{"formula": "C15 Au2Bi", "case": "r2SCAN-relaxed structure", "xc": "PBEsol + Boltzmann transport with a constant mean free path", "remark": "the same calculation in r2SCAN missed its lab check", "weak-field ordinary Hall coefficient at 295 K [×10⁻¹⁰ m³/C]": 2.32}
{"formula": "polar orthorhombic (Pca21) ZrO2 with Ce on 6.25% of the cation sites", "case": "single-domain (111) epitaxial film at +3% in-plane biaxial strain, single Zr30Ce2O64 SQS, 1 ∥ long axis, 3 ∥ polarization defined relative to the fluorite phase", "xc": "DFT (LDA)", "remark": "not checked against measurements", "piezoelectric modulus e33 [C/m2]": -2.03, "piezoelectric modulus e31 [C/m2]": -2.21, "piezoelectric modulus e32 [C/m2]": -2.39, "piezoelectric modulus e15 [C/m2]": -0.19, "piezoelectric modulus e24 [C/m2]": 1.03}
{"formula": "clean copper (111) surface", "case": "reaction Ru(tmm)(CO)3 → Ru(tmm)(CO)2* + CO* (Ru(tmm)(CO)3 = tricarbonyl(trimethylenemethane)ruthenium) at a full inhibitor layer of diethyl sulfide (bound by Et2S → C4H9S* + ½ H2; 2.7 per nm²), less one molecule per cell,, surface cell area 1.48 nm², p = 10 Pa", "xc": "transition-state theory on optB88-vdW//r²SCAN+rVV10", "remark": "not checked against measurements; the inhibitors move aside, over an unknown barrier; with estimated vibrations", "activation energy for reaction out of the adsorbed state from the Arrhenius equation at 250 °C [eV]": 0.47, "log10 of the surface reaction rate constant relative to the adsorbed state, k in s⁻¹, T = 250 °C": 8.5, "log10 of the reverse rate constant in s⁻¹ at 250 °C": 5.3, "log10(r_fwd / s⁻¹) per site at 250 °C, reverse reaction neglected": -2.0}
{"formula": "transition state of the gas-phase oxidative addition Ru(chd)(CO)2 + CH4 → RuH(CH3)(chd)(CO)2", "case": "singlet path; chd: 1,3-cyclohexadiene", "xc": "ωB97X-D3(BJ)", "imaginary frequency magnitude [cm-1]": 740, "Hirshfeld partial charge summed over the first reactant's atoms [e]": 0.11}
{"formula": "aluminum bromide", "sg": "No. 14", "xc": "RPBE//rev-vdW-DF2", "remark": "not checked against measurements", "Gibbs formation energy at 200 °C under 1 bar Br2, from solid Al, harmonic phonons [eV per atom]": -0.829, "Gibbs formation energy at 300 °C under 1 bar Br2, from solid Al, harmonic phonons [eV per atom]": -0.775, "Gibbs formation energy at 400 °C under 1 bar Br2, from solid Al, harmonic phonons [eV per atom]": -0.722}
{"formula": "phosphosilicate glass with one P to eight Si (modelled as Si32P4O74)", "case": "reaction Si-O + H2O → Si-OH + H-O of one molecule with one Si-O bond, at one 1.62 Å bond picked as typical, with the attacked Si bonded to 4 O, and the leaving O to 2 Si at an angle of 137° to the bond", "xc": "r²SCAN on r²SCAN+rVV10 geometries", "remark": "not checked against measurements; the glass is a bond-switching model; includes a lasting rearrangement of the glass", "energy of the pre-reaction complex relative to the gas-phase molecule and the bare glass [eV]": -0.28}
{"formula": "amorphous phase of In-Ga-Zn-O with 2:2:1 cation stoichiometry", "case": "O atom (bonded to 2 In and 1 Ga; 1.82 Å from the defect) at interstitial H (charge +1; as a hydroxyl; nearest metals In at 2.4 Å, In at 2.6 Å, Ga at 2.7 Å, In at 3.1 Å and In at 3.3 Å)", "xc": "LAK on r²SCAN geometries", "remark": "such values missed their lab check; a learned potential made the glass; includes a lasting rearrangement of the glass", "¹⁷O quadrupolar coupling constant C_Q [MHz]": 4.45}
{"formula": "reaction Al(EtCp)Cl2* → Al(EtCp)Cl* + Cl* on Al-terminated RuAl(100)", "xc": "rev-vdW-DF2", "remark": "this method puts whole depositions too far uphill", "ΔE of reaction with adsorbates at infinite separation [eV]": 0.39}